{"compound": "polar-oriented GaN with SiO2 overlayers", "system": "Ga dangling bond (backed by three N) with Ge in place of the Ga (charge +2; 1.2 Å into the GaN from the interface at the Ga face (0001) of GaN; nearest its centre are Ge at 0.0 Å, N at 1.8 Å and N at 1.8 Å) in a stack", "method": "PBEsol on HSE06 geometries", "remark": "atoms' shifts narrowly missed their lab check; one small model of the interface", "defect-induced initial-state N 1s binding-energy shift for one atom 1.8 Å from the defect center (3rd highest value among 3 site types at that distance) [eV]": 1.91, "defect-induced N 1s XPS binding energy shift in the initial-state approximation for an atom located 1.8 Å from the center of the defect, ranked 2nd of the 3 types there in descending order of value [eV]": 2.01, "initial-state contribution to the defect-induced N 1s binding-energy shift ΔE_B of an individual atom 1.8 Å from the defect center (algebraically largest of 3 distinct shifts at that distance) [eV]": 2.07, "defect-induced N 1s BE shift in the initial-state approximation (one atom, 2.8 Å from the defect center) [eV]": 1.15, "defect-induced ΔE_B(Ga 2p) (initial state, one atom 2.9 Å from the defect center, lower of 2 distinct values there) [eV]": 1.18, "defect-induced chemical shift of the gallium 2p binding energy (initial state, one atom, higher-valued of 2 environments at 2.9 Å from the defect centre) [eV]": 1.25}
{"compound": "the reaction Ir(EtCp)(cod)* → Ir(EtCp)* + cod* on Ir(100)", "system": "cod: 1,5-cyclooctadiene", "method": "harmonic transition-state theory on RPBE//rev-vdW-DF2", "remark": "only an estimate, as no saddle converged; the reactant is unbound in this method, so this means little", "log10 k_f(200 °C) in s⁻¹": -20.4, "log10 k_f(300 °C) in s⁻¹": -14.3, "log10 k_f(400 °C) in s⁻¹": -10.1}
{"compound": "amorphous Ga-Zn oxide (Ga:Zn = 5:1)", "system": "O vacancy with one H 2.3 Å away (charge 0; as H on metal; the missing O was bonded to 3 Ga; the metals nearest to the vacant site are Ga at 1.8 Å, Ga at 2.0 Å, Ga at 2.2 Å, Ga at 3.1 Å and Zn at 3.4 Å)", "method": "hybrid DFT (HSE06)", "remark": "not checked against measurements; a learned potential made the glass", "energy relative to the average of the two neighboring charge states (positive if this form is never stable) [eV]": 1.09}
{"compound": "tungsten mononitride", "space_group": "Pm-3m, cubic", "system": "Zr hopping between interstitial positions", "method": "DFT (r2SCAN)", "remark": "not checked against measurements; a lower path may be missing", "migration barrier in all three dimensions [eV]": 6.35, "transition-state solution energy of Zr, highest saddle, vs. elemental bulk Zr [eV]": 5.33}
{"compound": "wurtzite AlN", "space_group": "P63mc", "system": "Ga on Al's site next to Li on Al's site, charge 0, spin 1, about Cs symmetry, nucleus: Ga with 4 N at 1.92 to 1.95 Å, part of the defect, 3.17 Å from the atom with the most spin", "method": "hybrid DFT (HSE06)", "remark": "the isotropic part lacks core polarization", "isotropic hf interaction constant a of ⁶⁹Ga [MHz]": -47.6, "Ga-69 dipolar hyperfine constant A_dip (A∥ = A_iso + 2A_dip) [MHz]": -0.73}
{"compound": "amorphous In-Ga oxide (In:Ga = 2:1)", "system": "O atom (bonded to 3 In and 1 Ga; 2.40 Å from the defect) at interstitial H (charge -1; as a hydroxyl; nearest metals In at 2.5 Å, In at 2.6 Å, In at 2.7 Å, Ga at 2.8 Å and Ga at 3.1 Å)", "method": "HSE06 on r2SCAN geometries", "remark": "such values missed their lab check; a learned potential made the glass; metals trap two of the electrons, and in HSE06 such forms are almost never as stable as charge +1; includes a lasting rearrangement of the glass", "nuclear quadrupole coupling constant C_Q of ¹⁷O [MHz]": -2.31}
{"compound": "monoclinic zirconia", "space_group": "P21/c, monoclinic", "system": "Hf atom occupying a Zr lattice site paired with a Si atom occupying a Zr lattice site, charge 0, C1 symmetry, local vibrational mode: the 3rd highest of 3", "method": "RPBE at r2SCAN's lattice", "remark": "its lab check passed, but had no case like this; the structure may be metastable in r2SCAN; may lie within the host's longitudinal optical band", "mode frequency (harmonic) [1/cm]": 799}
{"compound": "cubic scandium oxide", "space_group": "Ia-3, cubic", "system": "Ir atom occupying a Sc lattice site, at the 8a Wyckoff position, CN = 6 (O), d_avg = 2.12 Å, growth conditions most favourable for incorporation, Δμ(Ir) = 0 eV, Δμ(Sc) = -7.52 eV, zero = pure element", "method": "r2SCAN with HSE06 band edges", "remark": "not checked against measurements", "ΔE_f(q = +3) with the Fermi energy at the VBM [eV]": -4.06, "ΔE_f(q = +2) with the Fermi energy at the VBM [eV]": -3.17, "ΔE_f(q = +1) with the Fermi energy at the VBM [eV]": -1.49, "ΔE_f(q = 0) with the Fermi energy at the VBM [eV]": 0.88, "ΔE_f(q = -1) with the Fermi energy at the VBM [eV]": 5.62, "ΔE_f(q = -2) with the Fermi energy at the VBM [eV]": 10.35}
{"compound": "bare β-Si3N4(0001)", "system": "band of the C-H stretch of CH3 bonded to N (the higher in wavenumber of 2 such; one mode per cell) at the reacting site after the step SiMe3(NMe2) → SiMe3* + NMe2*, 1.5 nm² cell", "method": "DFT-PBEsol", "remark": "the product may have lower forms", "mean internuclear distance r of the bonds taking part in the stretch [Å]": 1.106}
{"compound": "boron nitride", "space_group": "F-43m, cubic", "system": "C atom occupying a B lattice site paired with a B vacancy defect, charge +1, spin 3/2, about Cs symmetry, nucleus: B with 4 N at 1.53 to 1.57 Å, 3.08 Å from the atom with the most spin, mean of 2 alike", "method": "DD-PBE0 on HSE06 geometries", "isotropic component of the boron-11 hyperfine interaction [MHz]": -6.08, "b(¹¹B) (A∥ = a + 2b) [MHz]": 1.04, "net unpaired spin inside the atomic Voronoi polyhedron [electrons]": -0.005}
{"compound": "zirconium diboride", "space_group": "P6/mmm, hexagonal", "system": "vanadium hopping between interstitial positions", "method": "optB86b-vdW on r2SCAN geometries", "remark": "not checked against measurements; may not be converged with the cell's size", "transition-state solution energy of V, highest saddle, vs. elemental bulk V [eV]": 10.87}
{"compound": "RuSi", "space_group": "Pm-3m", "system": "dissolved Ge, rich limits set by the pure elements or spontaneous vacancies, ignoring other compounds", "method": "RPBE on r2SCAN geometries", "remark": "the same calculation in r2SCAN missed its lab check; may not be converged with the cell's size; this route is in doubt", "equilibrium E_a for Ru-vacancy-assisted diffusion from the ground-state site, Ru-rich [eV]": 7.13, "equilibrium activation energy Q for diffusion via Ru vacancies in the Si-rich limit, measured from its lowest-energy site [eV]": 5.71}
{"compound": "diamond-cubic germanium", "system": "S on a lattice site paired with Sn on a lattice site, net spin moment: 0 μB for charge +2, 1 μB for charge +1", "method": "hybrid DFT (HSE06)", "remark": "such energies were too low in their lab check", "vertical luminescence energy for conduction-band electron capture, initial defect charge +2 [eV]": 0.43, "vertical photoionization energy for electron emission from charge state +1 [eV]": 0.50, "E_em for hole capture at q = +1 (vertical, if radiative) [eV]": 0.29, "Franck-Condon photoionization energy for hole release from charge +2 [eV]": 0.36}
{"compound": "amorphous Ti48Al12C40 (a-Ti48Al12C40)", "system": "generated by melt quenching", "method": "DFT-PBEsol", "remark": "some light atoms bonded to each other; a learned potential made the glass", "N(E_F) [states/(eV atom)]": 0.52}
{"compound": "bond-breaking step CH3CH2I* → C2H5* + iodine adatom on rhodium (111) with a preadsorbed CH2CHCH2 density of 3.0 nm⁻²", "system": "surface cell area 1.01 nm²", "method": "rev-vdW-DF2", "remark": "this method missed its lab check on clean surfaces' barriers", "activation energy from the adsorbed reactant [eV]": 0.46, "E_TS − E(separately adsorbed products) [eV]": 1.82, "change in transition-state energy from the clean surface, with both energies relative to the gas [eV]": 0.43}
{"compound": "In-Zn-O in the amorphous phase (In:Zn at. ratio 5:1)", "system": "O atom (bonded to 2 In and 2 Zn; 2.86 Å from the defect) at an O vacancy holding one H (charge -1; as H on metal; the missing O was bonded to 4 In; nearest metals In at 1.7 Å, In at 2.4 Å, In at 2.4 Å, In at 2.8 Å and Zn at 3.4 Å)", "method": "HSE06 on r2SCAN geometries", "remark": "such values missed their lab check; a learned potential made the glass; metals trap two of the electrons, and in HSE06 such forms are almost never as stable as charge +1", "nuclear quadrupole coupling constant C_Q of ¹⁷O [MHz]": -2.05}